Computed values

compound & space group & system & functional & remark & result \\
\hline
diamond cubic silicon & Fd$\bar{3}$m, cubic & vanadium interstitial defect, net charge +2, spin state S = 3/2, defect symmetry ~Td & DD-PBE0 on HSE06 geometries & - & total spin population on the Si atoms 0.85 electrons; total spin population on the V atoms 2.15 electrons \\
the aqueous cleavage of the Si-N bond of Si(OH)3-NH2 (a cluster model of silicon nitride) by OH⁻ & - & no further explicit waters, etchant at 1 mol/L, associative path & ωB97M-V/SMD//B3LYP-D4 & this method missed its lab check; with so few waters the separated reactants lie too high, so the etchant seems too reactive; ωB97M-V's Si-N barriers are far below those from measured etch rates & overall free-energy barrier ΔG‡ (25 °C, largest climb from the reactants or any earlier minimum) 85.1 kJ/mol; common logarithm of the transition-state theory (TST) rate per bond per second in 1 molar etchant at 25 °C -2.1; dilute-limit log k at 25 °C (k = second-order Eyring rate constant per bond in M⁻¹ s⁻¹) 5.6 \\
fragmentation of adsorbed CH$_{3}$CH(CH$_{3}$)NC(CH$_{2}$)NCH(CH$_{3}$)CH$_{3}$ into CH$_{3}$CH(CH$_{3}$)NCCH$_{2}$ and CH$_{3}$CH(CH$_{3}$)N adspecies on Si-terminated CoSi$_{2}$(111) & - & - & rev-vdW-DF2 & not checked against measurements & reaction energy with each species adsorbed separately -0.08 eV \\
the gas-phase abstraction Cu(iPr-amd) + H → Cu(CH3CH(CH3)NC(CH2)NCH(CH3)CH3) + H2 & - & iPr-amd: N,N'-diisopropylacetamidinate & transition-state theory with Eckart tunneling on ωB97M-V//ωB97X-D3(BJ) & not checked against measurements & log₁₀[k$_{∞}$(100 °C)/(cm³ molec⁻¹ s⁻¹)] -15.3; log₁₀[k$_{∞}$(200 °C)/(cm³ molec⁻¹ s⁻¹)] -14.4; log₁₀[k$_{∞}$(300 °C)/(cm³ molec⁻¹ s⁻¹)] -13.8; log₁₀[k$_{∞}$(400 °C)/(cm³ molec⁻¹ s⁻¹)] -13.4 \\
polar orthorhombic ZrO$_{2}$ with Ce substituting for 6.25% of the cations & - & film orientation (111), biaxial strain -3%, one Zr$_{30}$Ce$_{2}$O$_{64}$ SQS, switching path: uniform, via Pbcm, oxygen through the cation planes & r2SCAN+rVV10 & - & average displacement of the anions with respect to the cations 0.669 Å; path-averaged Z* per anion -2.03 e \\
polar orthorhombic ZrO$_{2}$ (space group 29) with cation-site Cd at 6.25% and compensating O vacancies on 3.12% of the O sublattice & - & stress-free, Zr$_{30}$Cd$_{2}$O$_{62}$ SQS supercell, one configuration & DFT (LDA) & not checked against measurements & average high-frequency dielectric constant ε$_{∞}$ 5.44 \\
InGaZnO$_{4}$ with an amorphous structure & - & Ga atom (bonded to 4 O; 2.98 Å from the defect) at an O vacancy holding one H (charge +1; as H on metal; the missing O was bonded to 1 In and 2 Zn; nearest metals Zn at 2.0 Å, In at 2.1 Å, Zn at 2.3 Å, Ga at 2.8 Å and Ga at 3.0 Å) & HSE06 on r2SCAN geometries & such values missed their lab check; a learned potential made the glass & ⁷¹Ga QCC (C_Q) 15.4 MHz \\
substrate-free ZrO$_{2}$ film with a thickness of 6 cation layers, cut parallel to the (001) plane of the polar Pca21 crystal & - & polar axis c, with 1 × (3 O replaced by 2 N) on each face per 27 Å² cell, faces named by its polarization as cut & r2SCAN+rVV10 & not checked against measurements & polymorph energy of the bulk from which the slab was cut, measured from the monoclinic (P21/c) bulk 34.8 meV per cation \\
Al6 on S-deficient monolayer MoS$_{2}$ (freestanding, one S vacancy per 16 top S sites) & - & lowest-energy isomer identified, without surface reaction & r2SCAN+rVV10 & this method missed its lab check & energy per metal atom referenced to the bulk phase of the metal 0.88 eV; average binding energy per atom of the supported cluster, free-atom reference (positive = bound) 2.86 eV \\
gaseous SnH2I & - & name: dihydridoiodotin & ωB97M-V without VV10//ωB97X-D3(BJ) & not checked against measurements & static electronic polarizability (α$_{xx}$ + α$_{yy}$ + α$_{zz}$)/3 12.1 Å³ \\
gas-phase dissociative ionization e⁻ + Ni(OMe) → Ni + OCH3⁺ (rearranged) + 2 e⁻ & - & - & B2GP-PLYP-D3(BJ)//ωB97X-D3(BJ) & not checked against measurements; the double hybrid and the other functionals disagree; spin-contaminated; an electronic state is unsure & E$_{th}$ (thermochemical, 0 K) 9.14 eV \\
amorphous In-Ga-Zn oxide (In:Ga:Zn = 1:4:1) & - & Ga atom (neighbours O at 1.84, 1.85, 1.88 and 1.89 Å; nearest metal Ga at 3.14 Å; 4.55 Å from the defect) at an O vacancy (charge +1; the missing O was bonded to 1 In and 1 Ga; nearest metals Ga at 1.9 Å, In at 1.9 Å, Ga at 2.7 Å, Zn at 3.0 Å and Ga at 3.6 Å) & LAK on r2SCAN geometries & not checked against measurements; a learned potential made the glass; the isotropic part lacks core polarization; this form is never the stable one in HSE06 & isotropic hyperfine parameter for ⁶⁹Ga 41.9 MHz; ⁶⁹Ga principal HFCC (smallest in magnitude) 39.5 MHz; ⁶⁹Ga HFC tensor principal value of intermediate magnitude 39.8 MHz; largest-magnitude principal value of the ⁶⁹Ga hyperfine tensor 46.4 MHz \\
gaseous TaCl4(OtBu) & - & name: (tert-butoxo)tetrachlorotantalum & binary-encounter-Bethe (BEB) theory on Hartree-Fock orbitals with an ωB97M-V threshold & not checked against measurements; its ionization threshold is unsure; Hartree-Fock's electronic state may differ from DFT's & electron collisional ionisation rate coefficient in a Maxwellian plasma with kT_e = 2 eV 3.1e-16 m³/s; electron collisional ionisation rate coefficient in a Maxwellian plasma with kT_e = 3 eV 3.4e-15 m³/s; electron collisional ionisation rate coefficient in a Maxwellian plasma with kT_e = 5 eV 2.8e-14 m³/s; electron collisional ionisation rate coefficient in a Maxwellian plasma with kT_e = 10 eV 1.6e-13 m³/s \\
RuSi & Pm-3m & free-standing 0.42 nm thick (111) film, 5 atomic layers, both faces Si-terminated, 300 K, current along [1-21] & RPBE on rescaled r2SCAN geometries & not checked against measurements & width-normalized ballistic conductance 4.81 G₀/nm; Sharvin conductance per unit area 0.876 ×10¹⁵ S/m²; per-area ballistic conductance ratio (G/A)/(G/A)_bulk 1.97; electrical conductivity normalized to the bulk value for the same constant relaxation time 1.21 \\
polar orthorhombic HfO$_{2}$ with Zr substituting for 25% of the cations & - & stress-free, one Hf$_{24}$Zr$_{8}$O$_{64}$ SQS, most favourable unconstrained ferroelectric reversal path identified in a cell of 32 f.u. & DFT (LDA) & not checked against measurements & barrier height for polarization switching 58.3 meV per formula unit \\
ML BN/ML In$_{2}$Te$_{3}$ vdW heterostructure (In$_{2}$Te$_{3}$ in the polar α-In$_{2}$Se$_{3}$ phase) & - & √3×√3 on 1×1 cells, rotated by 30°, the polar layer strained to fit, the polar layer's dipole towards BN, which lies on its fourfold side & HSE06-D3(BJ) on r2SCAN+rVV10 geometries & not checked against measurements & ΔV (vacuum above minus vacuum below) 1.203 V \\
the reaction MoNF* + H* → MoN* + HF* on Mo/N-terminated β-Mo2N(001) & - & - & harmonic transition-state theory on RPBE//rev-vdW-DF2 & the saddle is only one stage's, and another may be higher; DFT didn't follow the whole path & log10 of the forward rate constant in s⁻¹ at 200 °C, per site at unit coverages -10.6; log10 of the forward rate constant in s⁻¹ at 300 °C, per site at unit coverages -6.3; log10 of the forward rate constant in s⁻¹ at 400 °C, per site at unit coverages -3.2; log10 of the backward rate constant in site⁻¹ s⁻¹ at 300 °C and unit coverages 13.1 \\
amorphous SiO$_{2}$ with an OH coverage of 4.1 nm⁻² & - & etch step (*O)SiF3 + HF(g) + H2O(g) → *OH + H2O(g) + SiF4(g) (HF breaking the last Si-O back bond, with H2O as the proton's relay; once the site has reacted with 1 HF), one Si at the site coordinated before the step to F at 1.56, 1.57 and 1.57 Å and O at 1.59 Å, 1.45 nm² simulation cell & HSE06-D3(BJ)//r2SCAN+rVV10 & not checked against measurements; one patch of a glass that a learned potential made; one site of one small amorphous model; the surface is metastable, as it has a lower form & total adsorption energy of both molecules before reaction, negative if bound -1.31 eV; energy change of reaction, separated reactants to products after desorption -0.08 eV; energy change from the separated reactants to the products as adsorbed, desorption not included -0.93 eV; total desorption energy of both volatile products 0.85 eV \\
TiN & Fm-3m & Fe migration by the vacancy mechanism, on N's site, paired with a vacancy of N & optB86b-vdW on r2SCAN geometries & the same calculation in r2SCAN missed its lab check & Q at fixed vacancy concentration 2.40 eV \\
molybdenum diphosphide & Cmc2$_{1}$, orthorhombic & structure optimized with r2SCAN, axes chosen so that b > c > a & r2SCAN with spin–orbit coupling + Boltzmann transport with a constant mean free path & the same calculation in r2SCAN missed its lab check; a component's sign depends on the scattering that is assumed; so anisotropic that a polycrystal's value can lie far from the mean & ordinary Hall coefficient R$_{0}$ at 295 K in a weak field parallel to a (negative for electron-like carriers) -14.0 ×10⁻¹⁰ m³/C; ordinary Hall effect (OHE) coefficient in a weak b-axis magnetic field at 295 K (negative for electrons) 7.48 ×10⁻¹⁰ m³/C; normal Hall coefficient at 295 K in a weak magnetic field parallel to c (negative for n-type conduction) -20.5 ×10⁻¹⁰ m³/C; direction-averaged ordinary low-field Hall coefficient R$_{H}$ at 295 K (negative for electrons) -8.98 ×10⁻¹⁰ m³/C \\
the gas-phase dissociation GeOBr → GeO + Br & - & - & PBE0-D3(BJ)//ωB97X-D3(BJ) & not checked against measurements & bond dissociation energy (BDE) at 0 K 1.12 eV \\
clean Ir(111) & - & C atom (bonded to 3 H and N; one of 4 alike) of intact adsorbed SiMe2(NMe2)2, areal coverage of 0.98 per square nanometer & r2SCAN ΔSCF on r2SCAN+rVV10 geometries & not checked against measurements & C 1s XPS chemical shift vs. C bonded to 3 H and N in BDMADMS vapor with the adsorbate-free surface's work function added 0.09 eV; initial-state part of the C 1s shift (relative to C bonded to 3 H and N in gaseous SiMe2(NMe2)2, after adding the adsorbate-free surface's work function) 2.46 eV; final-state (screening) part of the C 1s shift (relative to C bonded to 3 H and N in gaseous SiMe2(NMe2)2, after adding the adsorbate-free surface's work function) -2.37 eV \\
gas-phase reaction SiH3(OMe) → SiH2 + MeOH & - & - & transition-state theory on ωB97M(2)//PBE0-D3(BJ) & not checked against measurements & log10 of the first-order rate coefficient at the high-pressure limit, in s⁻¹, at 200 °C -22.2; log10 of the first-order rate coefficient at the high-pressure limit, in s⁻¹, at 300 °C -15.9; log10 of the first-order rate coefficient at the high-pressure limit, in s⁻¹, at 400 °C -11.5 \\
gaseous aluminium trifluoride (AlF3) & - & Al atom (bonded to 3 F), one molecule in free space & PBEsol ΔSCF on r2SCAN+rVV10 geometries & its lab check passed, but lacked some of these elements; its calibration, in a metal, may not carry over & Al 2p3/2 core-electron binding energy (CEBE) relative to vacuum after calibration to a single measured line 83.37 eV \\
isolated Be⁰–I⁰ atom pair & - & lowest-energy state found, with respect to the isolated atoms & scalar-relativistic ωB97M-V & not checked against measurements & interaction energy ΔE$_{int}$ at 0.45 Å 651.5 eV; interaction energy ΔE$_{int}$ at 0.5 Å 495.4 eV; interaction energy ΔE$_{int}$ at 0.6 Å 293.5 eV; interaction energy ΔE$_{int}$ at 0.7 Å 179.3 eV; interaction energy ΔE$_{int}$ at 0.8 Å 114.1 eV; interaction energy ΔE$_{int}$ at 0.9 Å 75.52 eV \\
decomposition step of surface-bound cyclic CH$_{2}$CH$_{2}$CH$_{2}$CH$_{2}$CHCH to cyclic CH$_{2}$CH$_{2}$CH$_{2}$CHCHCH plus adsorbed H on Cu(111) & - & - & optB88-vdW//rev-vdW-DF2 & the same calculation in rev-vdW-DF2 missed its lab check & transition-state energy relative to the adsorbed reactant 1.18 eV; energy of the activated complex relative to the reactant in the gas phase 0.47 eV \\
amorphous InGaZnO_x (In/Ga/Zn molar ratio 1/1/2) & - & O atom (neighbours Ga at 1.86 Å (which has 4 O), Zn at 2.02 Å (4 O), Zn at 2.10 Å (4 O), In at 2.34 Å (5 O); 2.66 Å from the defect) at interstitial H (charge -1; as H on metal; nearest metals Ga at 1.7 Å, In at 1.9 Å, Zn at 2.7 Å, In at 3.1 Å and Zn at 3.2 Å) & r2SCAN ΔSCF & not checked against measurements; a learned potential made the glass; usually not the lowest form at this charge; without the cell's charged background, about 0.2 eV higher per unit of positive charge & E$_{B}$(O 1s) − ⟨E$_{B}$(O 1s, defect-free film)⟩ 0.45 eV \\
elementary step MoHOCl$_{3}$* + H* → MoOCl$_{3}$* + H$_{2}$* on Mo(110) & - & - & harmonic transition-state theory on rev-vdW-DF2 & this method missed its lab check on barriers; only an estimate, as no saddle converged & log10 of the forward rate constant in s⁻¹ at 200 °C, per site at unit coverages 4.4; log10 of the forward rate constant in s⁻¹ at 300 °C, per site at unit coverages 6.2; log10 of the forward rate constant in s⁻¹ at 400 °C, per site at unit coverages 7.5; log10 of the backward rate constant in site⁻¹ s⁻¹ at 300 °C and unit coverages 9.9 \\
the first intermediate in the aqueous cleavage of the Si-Ge bond of SiH2(OH)-Ge(GeH3)3 (a cluster model of SiGe) by OH⁻ & - & 3 further explicit waters, etchant at 1 mol/L, associative path; at this point: adduct & ωB97M-V/SMD//B3LYP-D4 & - & Si-Ge Wiberg bond order (bond to the leaving group) 0.84; net atomic charge of the silicon centre from intrinsic atomic orbitals 0.98 e; IAO partial charge of the leaving germanium atom -0.20 e \\
gas-phase ion-pair formation e⁻ + MoCp(NO) → MoCp⁺ + NO⁻ + e⁻ & - & - & B2GP-PLYP-D3(BJ)//ωB97X-D3(BJ) & not checked against measurements; a ground state's spin is unsure & E$_{th}$ (thermochemical, 0 K) 8.82 eV \\
ScPtP & Pnma & r2SCAN structure, axes b < a < c & hybrid DFT (HSE06) & its Fermi surface is small, so slight doping could change this greatly & Sharvin conductance per unit area through the (111) plane 0.0527 ×10¹⁵ S/m² \\
amorphous WO3 with 4.1 OH per nm² (a model of tungsten's native oxide) & - & reaction O-H* + Ru(tmm)(CO)3 → O-Ru(CO)3(tmm·H)* (Ru(tmm)(CO)3 = tricarbonyl(trimethylenemethane)ruthenium) at a full inhibitor layer of butylphosphonic acid (bound by BuPO3H2 + OH* → PC4H10O3* + H2O; 1.4 per nm²), less one molecule per cell,, 1.46 nm² cell, gas at 10 Pa & transition-state theory on rev-vdW-DF2//r2SCAN+rVV10 & not checked against measurements; from a constrained structure, not a true saddle; one patch of a glass that a learned potential made; the product can fall back, so it assumes a further step that takes 1 s; with estimated vibrations & log10 of the net turnover frequency in s⁻¹ at 150 °C, neglecting competing reactions -2.4; log10 of the net turnover frequency in s⁻¹ at 250 °C, neglecting competing reactions -4.5; log10 of the net turnover frequency in s⁻¹ at 350 °C, neglecting competing reactions -6.0 \\